DFT results

We ran LAK + Boltzmann transport on fcc Rh(111) with a thin melt-quenched Al2O3 overlayer (layer of 50 atoms per nm², mean of 2 samples, 100 Å² surface cell) (remark: the same calculation in r2SCAN missed its lab check; a learned potential made the layer) and found that its diffuseness 1 - p of electron scattering (share of drift momentum lost, 0 if specular) is 0.845 and its added resistivity times thickness per surface of a thick film is 4.37 μΩ cm nm.
When fcc-Cu(111) + 1 Al adatom/cell (89 Å² surface cell) is calculated with LAK + Boltzmann transport (remark: the same calculation in r2SCAN missed its lab check), the diffuseness 1 - p of electron scattering (share of drift momentum lost, 0 if specular) is 0.431, the added resistivity times thickness per surface of a thick film is 5.06 μΩ cm nm, the diffuse-scattering cross-section per defect is 20.2 Å² and the rise in resistivity times thickness over the clean surface's, scaled to one defect per nm² is 2.37 μΩ cm nm.
We ran PBEsol + Boltzmann transport on CsCl-type RhAl(110) roughened by a two-layer-high mound of about one monolayer of its own atoms (100 Å² surface cell) (remark: the same calculation in r2SCAN missed its lab check on pure metals; a wider cell would probably scatter more) and found that its diffuseness 1 - p of electron scattering (share of drift momentum lost, 0 if specular) is 0.418, its added resistivity times thickness per surface of a thick film (averaged over current directions) is 11.58 μΩ cm nm, its added resistivity times thickness per surface of a thick film (current along [001]) is 14.02 μΩ cm nm and its added resistivity times thickness per surface of a thick film (current along [1-10]) is 9.12 μΩ cm nm.
We ran PBEsol with spin–orbit coupling + Boltzmann transport on CsCl-type IrAl(110) carrying a lone H adsorbate in every surface cell (101 Å² surface cell) (remark: the same calculation in r2SCAN missed its lab check on pure metals; a wider cell would probably scatter more) and found that its diffuseness 1 - p of electron scattering (share of drift momentum lost, 0 if specular) is 0.261, its added resistivity times thickness per surface of a thick film (averaged over current directions) is 11.34 μΩ cm nm, its added resistivity times thickness per surface of a thick film (current along [001]) is 5.45 μΩ cm nm, its added resistivity times thickness per surface of a thick film (current along [1-10]) is 17.07 μΩ cm nm, its diffuse-scattering cross-section per defect is 6.8 Å² and its rise in resistivity times thickness over the clean surface's, scaled to one defect per nm² is 2.97 μΩ cm nm.
When fcc Ir(110) with a thin melt-quenched SiO2 overlayer (layer of 38 atoms per nm², mean of 2 samples, 125 Å² surface cell) is calculated with LAK + Boltzmann transport (remark: the same calculation in r2SCAN missed its lab check; a learned potential made the layer), the diffuseness 1 - p of electron scattering (share of drift momentum lost, 0 if specular) is 0.803, the added resistivity times thickness per surface of a thick film (averaged over current directions) is 5.69 μΩ cm nm, the added resistivity times thickness per surface of a thick film (current along [1-10]) is 4.52 μΩ cm nm and the added resistivity times thickness per surface of a thick film (current along [001]) is 6.86 μΩ cm nm.
We ran LAK + Boltzmann transport on fcc Ir(100) with one adsorbed Al atom per cell (118 Å² surface cell) (remark: the same calculation in r2SCAN missed its lab check) and found that its diffuseness 1 - p of electron scattering (share of drift momentum lost, 0 if specular) is 0.377, its added resistivity times thickness per surface of a thick film is 2.83 μΩ cm nm, its diffuse-scattering cross-section per defect is 13.1 Å² and its rise in resistivity times thickness over the clean surface's, scaled to one defect per nm² is 0.99 μΩ cm nm.
We ran LAK + Boltzmann transport on Si-terminated fluorite CoSi2(111) under a thin melt-quenched TaN layer (layer of 44 atoms per nm², mean of 2 samples, cut with its top layer 0.77 Å above the next (Co) layer, 147 Å² surface cell) (remark: the same calculation in r2SCAN missed its lab check on pure metals; a learned potential made the layer) and found that its diffuseness 1 - p of electron scattering (share of drift momentum lost, 0 if specular) is 0.722 and its added resistivity times thickness per surface of a thick film is 13.76 μΩ cm nm.
When fcc-Rh(111) + 1 Al adatom/cell (100 Å² surface cell) is calculated with r2SCAN + Boltzmann transport (remark: this method missed its lab check), the diffuseness 1 - p of electron scattering (share of drift momentum lost, 0 if specular) is 0.734, the added resistivity times thickness per surface of a thick film is 3.81 μΩ cm nm, the diffuse-scattering cross-section per defect is 10.0 Å² and the rise in resistivity times thickness over the clean surface's, scaled to one defect per nm² is 0.52 μΩ cm nm.
We ran PBEsol + Boltzmann transport on Si-terminated fluorite CoSi2(111) roughened by 0.75 monolayer of its own atoms on random lattice sites (mean of 2 samples, cut with its top layer 0.77 Å above the next (Co) layer, 147 Å² surface cell) (remark: the same calculation in r2SCAN missed its lab check on pure metals) and found that its diffuseness 1 - p of electron scattering (share of drift momentum lost, 0 if specular) is 0.791 and its added resistivity times thickness per surface of a thick film is 14.69 μΩ cm nm.
When bcc W(100) slab with one F adsorbate atom per surface supercell (161 Å² surface cell) is calculated with LAK + Boltzmann transport (remark: the same calculation in r2SCAN missed its lab check; the bare face reconstructs in this cell), the diffuseness 1 - p of electron scattering (share of drift momentum lost, 0 if specular) is 0.502, the added resistivity times thickness per surface of a thick film is 11.51 μΩ cm nm, the diffuse-scattering cross-section per defect is 22.5 Å² and the rise in resistivity times thickness over the clean surface's, scaled to one defect per nm² is 5.16 μΩ cm nm.
We ran LAK + Boltzmann transport on Al-terminated C15 Al2Sc(100) with a flat, clean surface (primitive surface cell) (remark: the same calculation in r2SCAN missed its lab check on pure metals) and found that its diffuseness 1 - p of electron scattering (share of drift momentum lost, 0 if specular) is 0.407, its added resistivity times thickness per surface of a thick film (averaged over current directions) is 9.71 μΩ cm nm, its added resistivity times thickness per surface of a thick film (current along the less resistive of two perpendicular surface axes) is 8.63 μΩ cm nm, its added resistivity times thickness per surface of a thick film (current along the more resistive of two perpendicular surface axes) is 10.80 μΩ cm nm, its diffuseness 1 - p of electron scattering (share of drift momentum lost, 0 if specular) (before relaxation) is 0.411 and its added resistivity times thickness per surface of a thick film (if it were fully diffuse) is 23.87 μΩ cm nm.
We ran r2SCAN + Boltzmann transport on CsCl-type NiAl(110) roughened by 0.5 monolayer of its own atoms on random lattice sites (mean of 2 samples, 93 Å² surface cell) (remark: this method missed its lab check on pure metals) and found that its diffuseness 1 - p of electron scattering (share of drift momentum lost, 0 if specular) is 0.760, its added resistivity times thickness per surface of a thick film (averaged over current directions) is 10.53 μΩ cm nm, its added resistivity times thickness per surface of a thick film (current along [001]) is 7.84 μΩ cm nm and its added resistivity times thickness per surface of a thick film (current along [1-10]) is 13.22 μΩ cm nm.